Computed values

* 4H-SiC (P63mc), Be on Si's site, 4H polytype, charge -2, on the Si site with 4 C at 1.89 to 1.90 Å: r²SCAN avg. Bader charge (4 C sites, 1.9 Å from defect center) -2.75 e, avg. Bader charge (11 Si sites, 3.0 Å from defect center) 2.73 e